DFT results

PBEsol predicts that PbCs₂GeCl₆ (Fm3̄m, no. 225) has a cell volume per atom of 31.7 Å^3/atom.

PBE+D3 gives Zn₂Ca (Imma, no. 74) a cell volume per atom of 20.5 Å^3/atom.